Gd2SiO5 (space group P21/c), Sm substituting for Gd (9-fold site), 1 in 8 | HSE06 (remark: doubtful) | computed width of the largest electronic gap close to EF 4.130 eV; vs measured: undoped Gd2SiO5 (monoclinic, P21/c): band gap = 5.95 eV (single crystal)